Calculated properties

* Rb$_2$Hg$_3$Ti$_2$S$_8$ (space group P$\bar{1}$, triclinic): MS0 (remark: doubtful: it includes the strain energy of another functional's geometry) E$_{form}$ -0.94 eV/atom
* Zr$_4$AuIn$_3$ (space group P4/mmm, tetragonal): PBEsol E$_{form}$ -0.44 eV/atom
* Sn4Si3Ge (space group P3m1), -0.75% biaxial strain in the (0001) plane: PET-OMAD-S (machine-learned potential) volume 26.9 Å^3/atom
* Ti$_2$FeN (space group P6$_3$/mmc, hexagonal), on the lattice of Hf2FeN: TM N(E) within ~0.2 eV of E$_F$ 0.887 states/eV per atom, degree of spin polarisation around E$_F$ -6.51 %, maximum site-projected spin moment 2.333 μB
* Ba6NiCu (space group P-31c): PET-OMat-S (machine-learned potential) E$_{form}$ 0.01 eV/atom
* NaFeH3 (space group P63/mmc), spins up-down-up-down: HSE06 maximum site-projected spin moment 0.000 μB
* UCo$_5$Si$_3$ (space group P4/mmm, tetragonal), +2.25% biaxial strain in the (001) plane: MACE-MPA-0 (machine-learned potential) total energy per atom referenced to zero strain 6.271 meV atom⁻¹, ⟨σ$_∥$⟩ (tension positive) 3.524 GPa
* Na$_2$Li$_2$MgZnTe$_4$ (space group Cm, monoclinic): r²SCAN+rVV10 m$_e$* 0.20 m0
* FeS (space group P$\bar{6}$m2, hexagonal), at 12 GPa: LDA (remark: not the ground state) magnetic moment per atom 0.25 μB per atom
* PuPt$_2$ (space group Fd$\bar{3}$m, cubic): HSE06 N(E) within ~0.2 eV of E$_F$ 0.778 states/eV per atom, degree of spin polarisation around E$_F$ 54.74 %, maximum site-projected spin moment 5.098 μB
* RbLiPtF$_6$ (space group P$\bar{3}$1m, trigonal): r²SCAN E$_{form}$ -1.75 eV/atom
* Au$_6$PNbS$_8$ (space group P$\bar{4}$m2, tetragonal): SevenNet-l3i5 (machine-learned potential) frequency of the lowest Γ-point optical mode (negative values denote imaginary frequencies) -79.46 cm⁻¹
* UGa (space group P$\bar{6}$m2, hexagonal): r²SCAN (remark: doubtful) maximum site-projected spin moment 1.746 μB, energy relative to the Cmmm phase -148.8 meV atom⁻¹
* La2As (space group I4/mmm): r²SCAN N(E) within ~0.2 eV of E$_F$ 1.187 states/eV per atom
* Ag$_2$PdAl$_3$ (space group P3m1, trigonal): MACE-MPA-0 (machine-learned potential) polycrystalline shear modulus in the Voigt-Reuss-Hill approximation 25.48 GPa, E$_{Hill}$ 68.96 GPa, C$_{11}$ 106.0 GPa, C$_{12}$ 60.28 GPa, C$_{13}$ 57.04 GPa, C$_{33}$ 152.3 GPa
* SrIr$_2$O$_6$ (space group P$\bar{3}$1m, trigonal), +1.5% uniaxial strain along [0001]: r²SCAN average transverse strain -0.262 %